Compound, System, Functional, Remark, Result
Al(CH3CH(CH2)CH3)F2* → Al(CH3CH(CH2)CH3)F* + F* on the Al-terminated Al3Ta(110) surface, -, optB88-vdW//rev-vdW-DF2, this method puts whole depositions too far uphill, reaction energy (each species adsorbed separately) 0.76 eV
"free-standing α-Ga2O3(01-12) slab (corundum, R-3c) with 10 cation layers", "hkl relative to a 5.0 Å × 5.0 Å × 13.4 Å cell, unpassivated", r2SCAN+rVV10, not checked against measurements, "effective coordination number in cation layer 1 (counted from the surface, mean of both faces) 4.7; effective coordination number in cation layer 2 (counted from the surface, mean of both faces) 5.7; effective coordination number in cation layer 3 (counted from the surface, mean of both faces) 5.7; effective coordination number in cation layer 4 (counted from the surface, mean of both faces) 5.7; effective coordination number in cation layer 5 (counted from the surface, mean of both faces) 5.8"
reaction MoBr4(gas) + 4/3 NH3(gas) ⟶ Mo(solid) + 2/3 N2(gas) + 4 HBr(gas), -, ωB97M(2) with measured sublimation enthalpies, the same calculation in ωB97M-V missed its lab check, reaction enthalpy at 298 K 0.83 eV
an isolated pair of neutral Na and Os atoms, "lowest electronic state found, relative to the separate atoms", scalar-relativistic Hartree-Fock, not checked against measurements, interaction energy (0.25 Å apart) 7970.0 eV; interaction energy (0.3 Å apart) 5075.7 eV; interaction energy (0.35 Å apart) 3389.0 eV; interaction energy (0.4 Å apart) 2358.7 eV; interaction energy (0.45 Å apart) 1689.0 eV; interaction energy (0.5 Å apart) 1227.3 eV